According to SevenNet-l3i5 (machine-learned potential), ordered InBr0.8I0.2 [C2/m] ([001]–[010] shear strain: +3.6%) has a total energy per atom referenced to zero strain of 1.141 meV atom⁻¹ and a τ of 0.256 GPa.
According to r²SCAN, NdSb2O4Cl [P4/mmm] has a mean atomic volume of 16 Å3/atom.
According to PET-OMat-S (machine-learned potential), GeSi2 [P-3m1] has a mean atomic volume of 21 Å3/atom.
According to PET-OMat-S (machine-learned potential), Zr2IrAu [Pmc21] has a mean atomic volume of 20 Å3/atom.
According to BLYP, Y2Ir2Co [Immm] (external pressure of 10 GPa) has a net spin moment of 0.2 μB per atom.
At the LDA level, oxammite (C2H10N2O5) (external pressure of 8 GPa) (remark: doubtful) shows a hole conductivity effective mass (directional harmonic mean) of 2.403 m₀.
At the r²SCAN level, TaMo6 [Fmmm] (remark: doubtful) shows an energy relative to the I4/mmm phase of 36.83 meV atom⁻¹.
According to GGA-PBEsol, Ga4Al2N5P [Cm] (external pressure of 2 GPa) has a calculated E_gap of 0.0 eV.
At the SevenNet-l3i5+D3(BJ) (machine-learned potential) level, ordered In0.8Al0.2P0.2As0.8 [Cm] (remark: without LO-TO splitting) shows a highest Γ-point phonon frequency of 375 cm-1.
At the GGA-PBEsol level, Cu3Ag3Sn2In2 [Pm] shows a N(E) within ~0.2 eV of EF of 0.342 states/eV per atom.
At the HSE06 level, LiOsCl6 [R-3] shows a net spin moment of 0.4 μB per atom.
At the HSEsol level, discandium carbide [P-3m1] ((0001) in-plane biaxial strain of -2.25%, no out-of-plane cell relaxation) shows a calculated E_gap of 0.0 eV.